CMgY2 (P63/mmc) / r2SCAN meta-GGA / occupation n_4d per Y atom: 2.0 / occupation n_2p per C atom: 3.4 / centroid of the occupied C 2p PDOS (E_F = 0): -1.79 eV
Ba2Pt4Ga3Sb (P-4m2) / r2SCAN meta-GGA / occupation n_5p per Ba atom: 5.9 / centroid of the occupied Ba 5p PDOS (E_F = 0): -13.25 eV / occupation n_5d per Pt atom: 9.1 / centroid of the occupied Pt 5d PDOS (E_F = 0): -3.26 eV / occupation n_4s per Ga atom: 1.4 / centroid of the occupied Ga 4s PDOS (E_F = 0): -6.40 eV
FeGa2SnO6 (P1) / r²SCAN+U / occupation n_5s per Sn atom: 0.6 / Sn 5s-band center vs. VBM (occupied states): -8.22 eV / occupation n_5p per Sn atom: 0.9 / Sn 5p-band center vs. VBM (occupied states): -5.71 eV / occupation n_2p per O atom: 5.0 / O 2p-band center vs. VBM (occupied states): -4.39 eV
Y8C3Se4S (R-3m) / r2SCAN meta-GGA / occupation n_4d per Y atom: 1.9 / occupation n_2p per C atom: 3.4 / centroid of the occupied C 2p PDOS (E_F = 0): -2.04 eV / occupation n_4p per Se atom: 4.7 / centroid of the occupied Se 4p PDOS (E_F = 0): -4.28 eV / occupation n_3p per S atom: 4.6
MnPt9Ge2 (P4/mmm) / r2SCAN meta-GGA / occupation n_4p per Ge atom: 2.6 / centroid of the occupied Ge 4p PDOS (E_F = 0): -5.44 eV
La3Y2Au3 (Immm) / r2SCAN meta-GGA / occupation n_5d per Au atom: 9.5 / centroid of the occupied Au 5d PDOS (E_F = 0): -4.90 eV
Co4InMn (F-43m) / r2SCAN meta-GGA / occupation n_5p per In atom: 2.8 / centroid of the occupied In 5p PDOS (E_F = 0): -4.09 eV
Ca2S4ScY (P2/m) / r2SCAN meta-GGA / occupation n_4d per Y atom: 2.2 / occupation n_3d per Sc atom: 1.9 / centroid of the occupied Sc 3d PDOS (E_F = 0): -3.30 eV / occupation n_3p per S atom: 5.0 / centroid of the occupied S 3p PDOS (E_F = 0): -5.07 eV
C18H12Lu2O14 (P-1) / r²SCAN+rVV10 / occupation n_5d per Lu atom: 1.2 / Lu 5d-band center vs. VBM (occupied states): -4.19 eV / occupation n_4f per Lu atom: 14 / Lu 4f-band center vs. VBM (occupied states): -1.99 eV / occupation n_1s per H atom: 0.6 / H 1s-band center vs. VBM (occupied states): -5.63 eV
O6RuTaZn (P42nm) / r2SCAN meta-GGA / occupation n_2p per O atom: 4.9 / O 2p-band center vs. VBM (occupied states): -3.26 eV
La5In3S (P-1) / r2SCAN meta-GGA / occupation n_5d per La atom: 2.1 / centroid of the occupied La 5d PDOS (E_F = 0): -1.70 eV / occupation n_4f per La atom: 0.1 / centroid of the occupied La 4f PDOS (E_F = 0): -1.27 eV / occupation n_5s per In atom: 1.2 / centroid of the occupied In 5s PDOS (E_F = 0): -5.13 eV
CaGa2IrRh (I-4m2) / r2SCAN meta-GGA / occupation n_4p per Ga atom: 2.4 / centroid of the occupied Ga 4p PDOS (E_F = 0): -3.11 eV
KNpO6Ta (Imma) / r²SCAN+U / occupation n_5d per Ta atom: 2.3 / Ta 5d-band center vs. VBM (occupied states): -3.63 eV / occupation n_2p per O atom: 4.7 / O 2p-band center vs. VBM (occupied states): -2.17 eV
CaMn2O6 (C2/m) / r²SCAN+U / occupation n_3d per Mn atom: 4.8 / Mn 3d-band center vs. VBM (occupied states): -3.73 eV / occupation n_2p per O atom: 4.8 / O 2p-band center vs. VBM (occupied states): -2.63 eV
S6SnTa3 (P63/mcm) / r2SCAN meta-GGA / occupation n_5s per Sn atom: 1.9 / centroid of the occupied Sn 5s PDOS (E_F = 0): -5.99 eV / occupation n_5p per Sn atom: 1.5 / occupation n_5d per Ta atom: 4.0 / occupation n_3p per S atom: 4.5 / centroid of the occupied S 3p PDOS (E_F = 0): -3.97 eV
EuO4PRb (Pnma) / r2SCAN meta-GGA / occupation n_3p per P atom: 1.0 / P 3p-band center vs. VBM (occupied states): -8.84 eV / occupation n_2p per O atom: 4.9 / O 2p-band center vs. VBM (occupied states): -6.50 eV
CuFeMnTe3 (P21/m) / r²SCAN+rVV10 / occupation n_5s per Te atom: 1.9 / centroid of the occupied Te 5s PDOS (E_F = 0): -11.35 eV / occupation n_5p per Te atom: 4.5 / centroid of the occupied Te 5p PDOS (E_F = 0): -2.94 eV
InIr4Sn6 (I-42m) / r2SCAN meta-GGA / occupation n_5s per Sn atom: 1.4 / centroid of the occupied Sn 5s PDOS (E_F = 0): -8.21 eV / occupation n_5p per Sn atom: 2.5 / centroid of the occupied Sn 5p PDOS (E_F = 0): -4.17 eV
CGe2Mn2Th2 (C2/m) / r2SCAN meta-GGA / occupation n_6d per Th atom: 2.7 / occupation n_5f per Th atom: 0.5 / centroid of the occupied Th 5f PDOS (E_F = 0): -1.91 eV / occupation n_3d per Mn atom: 5.6 / centroid of the occupied Mn 3d PDOS (E_F = 0): -2.90 eV / occupation n_4s per Ge atom: 1.4
Ag3Ga2In (Pmmn) / r2SCAN meta-GGA / occupation n_4s per Ga atom: 1.3 / centroid of the occupied Ga 4s PDOS (E_F = 0): -6.03 eV / occupation n_4p per Ga atom: 2.2 / centroid of the occupied Ga 4p PDOS (E_F = 0): -3.76 eV
YbNbO4 (C2/c) / r2SCAN meta-GGA / occupation n_5d per Yb atom: 1.1 / Yb 5d-band center vs. VBM (occupied states): -3.42 eV / occupation n_4f per Yb atom: 13 / Yb 4f-band center vs. VBM (occupied states): -1.33 eV / occupation n_4d per Nb atom: 2.5 / Nb 4d-band center vs. VBM (occupied states): -3.84 eV
AlGaZn2Zr2 (P-6m2) / r2SCAN meta-GGA / occupation n_4p per Ga atom: 2.9 / centroid of the occupied Ga 4p PDOS (E_F = 0): -2.87 eV / occupation n_3p per Al atom: 2.8 / centroid of the occupied Al 3p PDOS (E_F = 0): -2.73 eV
LaO7Ti3 (P21/m) / r²SCAN+U / occupation n_2p per O atom: 4.9 / O 2p-band center vs. VBM (occupied states): -4.91 eV
Bi2Cs2HgK2 (R-3m) / r²SCAN+rVV10 / occupation n_6s per Bi atom: 1.8 / Bi 6s-band center vs. VBM (occupied states): -9.76 eV / occupation n_6p per Bi atom: 4.5 / Bi 6p-band center vs. VBM (occupied states): -0.67 eV
Sb2Se6TiTl2 (C2/m) / r²SCAN+rVV10 / occupation n_6s per Tl atom: 1.9 / Tl 6s-band center vs. VBM (occupied states): -5.18 eV / occupation n_6p per Tl atom: 1.0 / occupation n_3d per Ti atom: 2.6 / Ti 3d-band center vs. VBM (occupied states): -2.62 eV / occupation n_5s per Sb atom: 1.9
CsO5PV (P212121) / r²SCAN+U / occupation n_5p per Cs atom: 6.0 / Cs 5p-band center vs. VBM (occupied states): -7.09 eV / occupation n_3d per V atom: 3.1 / V 3d-band center vs. VBM (occupied states): -3.19 eV / occupation n_3p per P atom: 1.0 / P 3p-band center vs. VBM (occupied states): -6.38 eV
Sr4SbAsN (Cmcm) / r²SCAN+rVV10 / occupation n_5s per Sb atom: 1.8 / centroid of the occupied Sb 5s PDOS (E_F = 0): -7.83 eV / occupation n_5p per Sb atom: 4.8 / centroid of the occupied Sb 5p PDOS (E_F = 0): -0.88 eV / occupation n_4s per As atom: 1.8 / centroid of the occupied As 4s PDOS (E_F = 0): -8.89 eV
TaVGaC (P-3m1) / r2SCAN meta-GGA / occupation n_5d per Ta atom: 3.9 / centroid of the occupied Ta 5d PDOS (E_F = 0): -3.79 eV / occupation n_3d per V atom: 3.9 / centroid of the occupied V 3d PDOS (E_F = 0): -2.53 eV / occupation n_4s per Ga atom: 1.1 / centroid of the occupied Ga 4s PDOS (E_F = 0): -6.67 eV
GeLa4NSn (Cmcm) / r2SCAN meta-GGA / occupation n_2p per N atom: 3.8 / centroid of the occupied N 2p PDOS (E_F = 0): -3.32 eV
Ag2Au4Al (Cmmm) / r2SCAN meta-GGA / occupation n_4d per Ag atom: 9.9 / centroid of the occupied Ag 4d PDOS (E_F = 0): -4.53 eV / occupation n_5d per Au atom: 9.7 / centroid of the occupied Au 5d PDOS (E_F = 0): -4.85 eV / occupation n_3p per Al atom: 2.5 / centroid of the occupied Al 3p PDOS (E_F = 0): -5.27 eV
Cs2Ag2CdCl6 (R-3m) / r²SCAN+rVV10 / occupation n_3p per Cl atom: 5.7 / Cl 3p-band center vs. VBM (occupied states): -2.02 eV
Na2Co(H2P2O7)2·4H2O (P21/m) / r²SCAN+U+rVV10 / occupation n_2p per O atom: 5.0 / O 2p-band center vs. VBM (occupied states): -3.89 eV